DFT results

[r²SCAN] Mg5Se3Te2 [Imm2, #44]: CBM effective mass = 0.21 m₀
[HISS+SOC] BaGa2O4 [I4_1/a, #88]: B0 = 117 GPa
[PET-OMat-S (machine-learned potential)] Al4P3As [Amm2, #38], (010) biaxial strain, ε = -1.5%: orientation-averaged phonon thermal conductivity at 300 K = 48.63 W m-1 K-1, lattice thermal conductivity (κxx + κyy + κzz)/3 at 300 K with one isotope per element = 48.63 W m-1 K-1
[r²SCAN] Hf2VNbN4 [P3m1, #156]: V/N = 11 Å³ per atom
[r2SCANh] RbCd4P2As [R-3m], +1.5% biaxial strain in the (0001) plane, other dimensions held: calculated Eg^dir = 0.626 eV, E_strained − E_unstrained = 4.573 meV/atom, average in-plane stress (tensile positive) = 1.813 GPa
[r²SCAN] Ir4PdAuZn6 [I4/mmm] (remark: without LO-TO splitting): highest Γ-point phonon frequency = 236 cm-1
[HSEsol] B5P3Sb2 [R3m, #160], (0001) biaxial strain, ε = +3%: calculated bandgap = 0.9 eV
[HSE] CdZnGeS4 [I-4, #82]: E_f = -0.6 eV per atom